At the DFT-PBEsol level, monoclinic Ag₂GeS₃ [Cc, #9] shows a formation energy of -0.23 eV per atom. As measured, Ag2GeS3 (Cmc21) has a formation enthalpy of -198 kJ/mol (298 K, EMF).
According to r²SCAN+rVV10+SOC, C3H9ClSn [P21/m] has a formation energy of -0.26 eV per atom.
According to DFT (r2SCAN), tetragonal Sr₂MgAl₇ [P-4m2, #115] has a formation energy of -0.25 eV per atom.
At the DFT-PBEsol level, tetragonal CsV₂S₂O [P4/mmm, #123] shows a formation energy of -1.51 eV per atom.
At the DFT (LDA) level, trigonal WGeSi₂O₈ [P3, #143] (remark: doubtful: it includes the strain energy of another functional's geometry) shows a formation energy of -2.18 eV per atom.
According to DFT (r2SCAN), monoclinic ordered In₀.₅AlGa₀.₅AsBi [Cm, #8] has a formation energy of -0.20 eV per atom.
At the DFT (r2SCAN) level, hexagonal Hg₂NCl [P6₃/mmc, #194] shows a formation energy of 0.05 eV per atom.
According to SevenNet-0 (machine-learned potential), monoclinic In₅N₃As₂ [C2, #5] has a formation energy of 0.10 eV per atom.